Simulation summary

Calculations on an isolated system of one neutral fluorine atom and one neutral neon atom (lowest electronic state found, relative to the separate atoms) with scalar-relativistic MP2 (remark: not checked against measurements) yield an interatomic potential at 2.2 Å of 0.082 eV and an interatomic potential at 2.4 Å of 0.025 eV.
Calculations on a vacancy of Si next to a vacancy of Si in 4H-SiC (P63mc) (on the hexagonal site of Si and the hexagonal site of Si, net spin 6 μB at charge -2 and 5 μB at charge -3, in a metastable form at charge -2) with HSE06 (remark: the same atoms are lower as another defect; the spin is unsure; the pair isn't bound at some charges; such energies were too low in their lab check) yield a vertical transition energy for radiative electron capture, initial charge state -2 of 0.86 eV, a vertical absorption energy for exciting an electron from the defect at charge -3 to the conduction band of 1.35 eV, a vertical emission energy for radiative capture of a hole by the defect in charge state -3 of 1.79 eV and a vertical photoionization energy for hole emission from charge state -2 of 2.28 eV.
Calculations on the reaction Ru(C6H6)(tmm)* → Ru(cyclo[CCHCHCHCHCH])(tmm)* + H* on Ru(0001) (tmm: trimethylenemethane) with rev-vdW-DF2 yield a length of the breaking C-H bond in the transition state of 1.60 Å, a transition-state imaginary-mode wavenumber with immobile slab atoms, sign dropped of 861 cm⁻¹, a net QTAIM charge on the adsorbate in the transition state of -0.32 e and a ΔZPE‡ (forward) of -0.17 eV.
With r2SCAN on r2SCAN+rVV10 geometries, we obtain for La in place of Hf at the 180° domain wall on (010) in polar orthorhombic (Pca21) HfO2 (with the tetragonal pattern reversed and the polar layers in register, which is locally Pbca, charge -1, defect at (0, 0, 0) of the non-polar parent's cell, one defect per 106 Å² of wall) (remark: not checked against measurements; uncorrected for its images' field, which can attract the wall) a domain-wall binding energy of the defect (positive = bound) of 0.087 eV and a magnitude of the defect energy difference between the two domains of 0.001 eV.
With harmonic transition-state theory on RPBE//rev-vdW-DF2, we obtain for the reaction Al(C2H5)(EtCp)* → Al(EtCp)* + C2H5* on Al/Ir-terminated IrAl(110) (remark: a much lower path may exist; no saddle was found on the path) a log₁₀ of the forward rate constant kf (s⁻¹) at 200 °C of 5.4, a log₁₀ of the forward rate constant kf (s⁻¹) at 300 °C of 7.0, a log₁₀ of the forward rate constant kf (s⁻¹) at 400 °C of 8.2 and a log10 of the backward rate constant in site⁻¹ s⁻¹ at 300 °C and unit coverages of 2.8.
Calculations on AlN(10-10), with one NH2 on each top Al and one H on each top N, after adsorbing 6.5 HCl per nm² (0.93 nm² cell) with HSE06//r2SCAN+rVV10 yield a ΔV_vac relative to the unmodified surface, referenced to the bulk-like potential in the slab interior of 0.64 eV.
With r²SCAN, we obtain for Na on Ta's site in amorphous Ta50Si20N30 (mean over sites) (remark: not checked against measurements; a learned potential made the glass; only 2 sites gave a value; sites were chosen for an easy hop of the host's atom) an energy barrier for hopping into an adjacent Ta vacancy of 0.42 eV and an activation energy offset from tantalum self-diffusion by vacancy hopping (migration energy difference minus vacancy binding energy) of -1.73 eV.
Calculations on Ag replacing N in Mo2N (I4_1/amd) with PBEsol on r2SCAN geometries (remark: not checked against measurements; the host's order may not be its lowest; the perfect host can distort, which makes this less sure) yield a heat of solution of silver (references: bulk Ag, N2) of 7.81 eV.
With r2SCAN on HSE06 geometries, we obtain for Zn replacing In (Zn_In) in cubic indium oxide (charge +1, spin 1, on the In site with 6 O at a mean 2.19 Å, about C2 symmetry, nucleus: O with 4 In at 2.14 to 2.29 Å, 2.66 Å from the atom with the most spin, mean of 2 alike) (remark: a lower, rearranged state exists; in a test radical the isotropic part was over 25% off the all-electron value) a ¹⁷O isotropic hyperfine coupling constant of -9.72 MHz and an axial component of the ¹⁷O hyperfine tensor, (A∥ − A_iso)/2 of -11.1 MHz.
With transition-state theory on HSE06-D3(BJ)//r2SCAN+rVV10, we obtain for (cyclopentadienyl)tris(dimethylamido)hafnium adsorbed on a full inhibitor layer of (dimethylamino)trimethylsilane (bound by SiMe3(NMe2) + H* → SiC3H9* + C2H7N; 2.5 per nm²) on amorphous HfO2 with 6.7 OH/nm² (1.19 nm² cell) (remark: not checked against measurements; one patch of a glass that a learned potential made; with estimated vibrations) a kB T² d ln k_des/dT for molecular desorption at 250 °C of 0.84 eV, a log10 of the molecular desorption rate constant in s⁻¹ at 150 °C of 9.0, a log10 of the molecular desorption rate constant in s⁻¹ at 250 °C of 11.0 and a log10 of the molecular desorption rate constant in s⁻¹ at 350 °C of 12.3.
Calculations on the reaction InCH3(g) → InCH3* (adsorption of a growth species) on clean GaAs(001)-(2×4)β2 (2.55 nm² cell) with rev-vdW-DF2//r2SCAN+rVV10 (remark: not checked against measurements) yield an adsorption energy (negative values indicate binding) of -1.62 eV.
Calculations on removal of one neutral fluorine atom from gaseous GaHFCl⁻ to leave GaHCl⁻ with ωB97M-V//ωB97X-D3(BJ) (remark: not checked against measurements) yield a dissociation energy at 0 K of 4.55 eV.